DFT results

loss of one H atom from a ligand of adsorbed Ir(acac)2 yielding Ir(CH3C(O)CHC(CH2)O)(acac)* and H* on Ir(100), acac: acetylacetonate
functional: optB88-vdW//rev-vdW-DF2
remark: the same calculation in rev-vdW-DF2 missed its lab check; the barrier may be far too high, as the path may not begin at the reactant's lowest pose
activation barrier relative to the adsorbed reactant: 0.93 eV

cleavage of TaF5* into TaF4* + F* on an Al3Ta(110) slab terminated by Al and pre-covered by 7.2 CH3 per nm², surface cell area 1.4 nm²
functional: optB88-vdW//rev-vdW-DF2
remark: the same calculation in rev-vdW-DF2 missed its lab check on clean surfaces' barriers; an adsorbed state may be short-lived; the layer has a lower arrangement that the search missed; the saddle has no imaginary mode on a rigid slab; the layer rearranges into a lower form than its reference
activation barrier relative to the adsorbed reactant: 0.32 eV